formula; system; method; remark; result
an O vacancy with added S near the interface of amorphous HfO2 on amorphous InGaZn4O7; 0.2 Å into the amorphous HfO2 from interface 1; HSE06 hybrid DFT; "one site in one model; the passivant doesn't stay bonded at the defect; its depth differs with its charge"; "net spin moment (charge state +6) 0.00 μB; length of the S atom's shortest bond, to O (charge state +6) 1.512 Å; intrinsic atomic orbital (IAO) charge of the S atom (charge state +6) 1.66 e"
C substituting for O, with H added, near the a-Al₂O₃/a-InGaZnO₄ interface; 6.3 angstroms inside the InGaZnO₄ (amorphous) from interface 2; HSE06 hybrid DFT; "one site in one model; the passivant doesn't stay bonded at the defect; the defect moves or rebonds away from this site; its depth differs with its charge"; net spin moment (charge state +7) 0.00 μB
Ga dangling bond with N_3 back-bonding and an added S, near the Si₃N₄/GaN interface on the polar faces; in the GaN, 0.6 Å away from interface 1 with Si₃N₄, gallium face (0001); HSE06 hybrid DFT; "one site in one model; the passivant also bonds to other atoms"; "net spin moment (charge state -1) 0.00 μB; length of the S atom's shortest bond, to Ga (charge state -1) 2.134 Å; intrinsic atomic orbital (IAO) charge of the S atom (charge state -1) -0.41 e"
a C vacancy near the interface of SiO2 on 4H-SiC(11-20); 2.3 Å into the 4H-SiC from interface 1, at a site bonded to 4 Si; HSE06 hybrid DFT; one site in one model; "net spin moment (charge state +2) 0.00 μB; shortest distance across the vacancy, Si-Si (charge state +2) 2.90 Å"
As vacancy complexed with F near the interface of coherently strained In₀.₅Ga₀.₅As on InP(001); 0.8 Å from interface 1 on the In₀.₅Ga₀.₅As side; HSE06 hybrid DFT; one site in one model; "net spin moment (charge state +1) 1 μB; length of the F atom's shortest bond, to Ga (charge state +1) 1.926 Å; intrinsic atomic orbital (IAO) charge of the F atom (charge state +1) -0.53 e; largest Hirshfeld spin of one atom, on In (charge state +1) 0.26 μB"
V_O–H complex near the interface of Al₂O₃ with Ga-terminated GaAs(001); 0.1 Å into the amorphous Al2O3 from interface 1, the upper cation-terminated (001) face of GaAs against Al2O3; HSE06 hybrid DFT; one site in one model; "net spin moment (charge state 0) 1 μB; length of the H atom's shortest bond, to Al (charge state 0) 1.591 Å; intrinsic atomic orbital (IAO) charge of the H atom (charge state 0) -0.21 e; largest Hirshfeld spin of one atom, on Ga (charge state 0) 0.38 μB"
missing O atom near the interface of SiO₂ on a relaxed Si₀.₇₅Ge₀.₂₅(001) substrate; layer: amorphous SiO₂, distance from interface 1: 3.1 Å, bonded atoms: 2 Si; HSE06 hybrid DFT; one site in one model; "net spin moment (charge state +2) 0.00 μB; shortest distance across the vacancy, Si-Si (charge state +2) 4.85 Å"
H interstitial near the Al₂O₃/4H-SiC(0001) interface; depth 2.4 Å in the amorphous Al₂O₃ from interface 2 with the C-face (0001̄) 4H-SiC, bonds to 1 O when charged +1, to 2 Al when charged -1; HSE06 hybrid DFT; "one site in one model; its depth differs with its charge"; "net spin moment (charge state -1) 0.00 μB; length of the H atom's shortest bond, to Al (charge state -1) 1.768 Å; intrinsic atomic orbital (IAO) charge of the H atom (charge state -1) -0.28 e"
V_O–H complex near the HfO₂/GaN(0001) interface; GaN(0001)/a-HfO₂, Ga face, interface 1, distance 0.8 Å into a-HfO₂; HSE06 hybrid DFT; one site in one model; "net spin moment (charge state +1) 0.00 μB; length of the H atom's shortest bond, to Ga (charge state +1) 1.647 Å; intrinsic atomic orbital (IAO) charge of the H atom (charge state +1) -0.22 e"
F-decorated V_O near the interface between the (100) face of orthorhombic HfO₂ and amorphous SiO₂; orthorhombic HfO₂ side, distance to interface 1 = 0.7 Å; HSE06 hybrid DFT; one site in one model; "net spin moment (charge state -1) 0.00 μB; length of the F atom's shortest bond, to Hf (charge state -1) 2.126 Å; intrinsic atomic orbital (IAO) charge of the F atom (charge state -1) -0.50 e"
V_O + H near the Si₄O₅N₂/Si(001) interface; 0.6 Å deep in Si, measured from interface 2; HSE06 hybrid DFT; one site in one model; "net spin moment (charge state +1) 0.00 μB; length of the H atom's shortest bond, to Si (charge state +1) 1.609 Å; intrinsic atomic orbital (IAO) charge of the H atom (charge state +1) -0.13 e"
interstitial Si near the interface of SiO2 on Si(001) (model 3); 5.4 Å into the Si from interface 1, bonded to 4 Si at charge +2, bonded to 4 Si at charge -1; HSE06 hybrid DFT; "one site in one model; its depth differs with its charge"; "net spin moment (charge state +1) 1 μB; length of the Si atom's shortest bond, to Si (charge state +1) 2.413 Å; intrinsic atomic orbital (IAO) charge of the Si atom (charge state +1) 0.07 e; largest Hirshfeld spin of one atom, on Si (charge state +1) 0.20 μB"
In on Al's site near the interface of amorphous Al2O3 on amorphous InGaZn4O7; 5.1 Å into the amorphous Al2O3 from interface 2, at a site bonded to 5 O; HSE06 hybrid DFT; one site in one model; "net spin moment (charge state 0) 0.00 μB; length of the In atom's shortest bond, to O (charge state 0) 2.035 Å; intrinsic atomic orbital (IAO) charge of the In atom (charge state 0) 1.30 e"
near-interface V_O, amorphous HfO₂ on 1L MoS₂; layer: amorphous HfO₂, distance from interface 2: 3.0 Å, bonded atoms: 4 Hf; HSE06+D3(BJ); one site in one model; "net spin moment (charge state +1) 1 μB; shortest distance across the vacancy, Hf-Hf (charge state +1) 3.30 Å; largest Hirshfeld spin of one atom, on Hf (charge state +1) 0.28 μB"
one H atom on free-standing monolayer H-phase WS₂ with the closest cross-face pair of S vacancies; TS geometry for crossing the membrane; HSE06-D3(BJ) on r²SCAN+rVV10 geometries; -; "net spin moment 1 μB; computed gap between the filled and empty levels at Γ (in a periodic sheet of 79 atoms) 0.91 eV"
N vacancy with 2 H atoms added near the interface between Al₂O₃ and GaN(0001); in the GaN, 4.1 Å away from interface 1 with Al₂O₃, gallium face (0001); HSE06 hybrid DFT; one site in one model; net spin moment (charge state -1) 0.00 μB